DFT results

a free-standing (101) film of 6 cation layers cut from tetragonal (P42/nmc) ZrO2, indexed on a 3.6 × 3.6 × 5.2 Å cell, bare, doped with 2 Dy for Zr and 1 O vacancy per 45 Å² cell, dopants in the second cation layer by r2SCAN+rVV10 (remark: this method missed its lab check; the doped film is only metastable with the dopants in the middle) -> segregation energy of Dy from the film's middle, negative if favorable -0.443 eV per Dy
In-Ga-Zn oxide (amorphous, 2:3:1 metal atomic ratio), Ga atom (neighbours O at 1.80, 1.81 and 1.93 Å; H at 1.65 Å; nearest metal Ga at 3.01 Å; 1.65 Å from the defect) at an O vacancy holding one H (charge +1; as H on metal; the missing O was bonded to 1 In, 2 Ga and 1 Zn; nearest metals Ga at 1.8 Å, Zn at 2.2 Å, In at 2.4 Å, Ga at 3.1 Å and Zn at 3.5 Å) by DFT-r2SCAN (remark: such values missed their lab check; a learned potential made the glass; includes a lasting rearrangement of the glass) -> NQCC C_Q for Ga-71 -29.7 MHz, asymmetry parameter η of the electric field gradient tensor 0.38
amorphous ternary oxide containing indium and gallium in a mole ratio of 2 to 1, H atom (neighbours Ga at 1.65 Å (which has 3 O), In at 2.03 Å (4 O); nearest O at 2.67 and 2.71 Å) at an O vacancy holding two H (charge 0; as two H on metals; the missing O was bonded to 2 In and 1 Ga; nearest metals Ga at 1.9 Å, In at 2.0 Å, In at 2.1 Å, In at 3.4 Å and In at 3.8 Å) by HSE06 on r2SCAN geometries (remark: such values missed their lab check, which had only other elements; a learned potential made the glass; the structure isn't a minimum in HSE06; includes a lasting rearrangement of the glass) -> ²H C_Q 0.067 MHz, asymmetry parameter η of the electric field gradient tensor 0.21
a shorted capacitor of polar (Pca21) ZrO2 (111) between Ru(0001) electrodes, 6 cation planes thick, hcp Ru strained to fit the film, abrupt single-domain model, polarization counted from cubic fluorite, with 1/2 H added for each outermost cation at its top interface, polarized toward the top interface by PBEsol on r2SCAN+rVV10 geometries (remark: not checked against measurements) -> out-of-plane internal field E_int in the film (positive if parallel to the polarization) 0.5 MV/cm
bare RuAl(110), ordered monolayer of the thiol C12H10S (R-SH → RS* + ½ H2, R = biphenyl-4-yl), 3.19 molecules per nm², 2 per cell by rev-vdW-DF2 (remark: r2SCAN+rVV10's magnetism here may be an artefact; a ring has leant over, and binds through its carbons) -> mean molecule–substrate bond count 4.5 per molecule, average S(molecule)–Ru(surface) bond distance 2.36 Å, bond length between the molecule's anchoring C atom and the substrate Al 2.20 Å, average C(molecule)–Ru(surface) bond distance 2.31 Å, bond length between the molecule's anchoring S atom and the substrate Al 2.40 Å
amorphous InGaZnO4 with 6.9 OH per nm², band of the Ga-O stretch of OH bonded to Ga and Hf (mixed with the Hf-O stretch of OH bonded to Ga and Hf; one mode per cell) at the reacting site after the step O-HfCl3* + H2O → O-HfCl2(OH)* + HCl (earlier: HfCl4 binds at O-H and loses Cl as HCl), 1.2 nm² cell by DFT-PBEsol (remark: not checked against measurements; one small patch, and a learned potential made the glass; other bonds also changed, which the equation doesn't show; the product may have lower forms; less sure, as it couples to atoms that were held; rough, from few k-points) -> in-plane IR intensity per cell (x + y) 28 km/mol
amorphous ternary oxide containing gallium and zinc in a mole ratio of 1 to 5, O atom (bonded to 1 Ga and 3 Zn; 3.49 Å from the defect) at an O vacancy (charge 0; the missing O was bonded to 1 Ga and 2 Zn; nearest metals Zn at 1.6 Å, Zn at 1.6 Å, Ga at 2.4 Å, Zn at 2.7 Å and Zn at 2.8 Å) by HSE06 on r2SCAN geometries (remark: such values missed their lab check; a learned potential made the glass; the sign means little, as η is near 1) -> ¹⁷O quadrupole coupling constant (C_Q) 3.38 MHz
amorphous HfO2 with 6.7 F atoms/nm², N atom (bonded to 2 C and Hf, and to Hf of the surface; one of 2 alike) of intact adsorbed HfCp(NMe2)3, at a coverage of 0.84/nm² by HSE06 ΔSCF on r2SCAN+rVV10 geometries (remark: not checked against measurements; one small patch, and a learned potential made the glass; the surface is metastable, as it has a lower form) -> core-level N 1s binding-energy shift relative to N bonded to 2 C and Hf in gaseous HfCp(NMe2)3, a mean over 3 such atoms 1.14 eV